| Formula | Space group | Theory | Result |
|---|---|---|---|
| TaSeS | #164 | r²SCAN+rVV10 | mass density 7.73 g/cc; energy above the convex hull of competing phases 2 meV per atom; D(EF) 0.45 per eV per atom |
| TlCuSe | #63 | r2SCAN meta-GGA | mass density 7.07 g/cc; energy above the convex hull of competing phases 93 meV per atom; crystal binding energy relative to isolated atoms 3.07 eV per atom |
| K4Ta6O17 | Amm2 | r2SCAN meta-GGA | mass density 7.13 g/cc; energy above the convex hull of competing phases 32 meV per atom; crystal binding energy relative to isolated atoms 6.64 eV per atom |
| NaNbOCl4 | #1 | rev-vdW-DF2 | mass density 2.73 g/cc; energy above the convex hull of competing phases 18 meV per atom |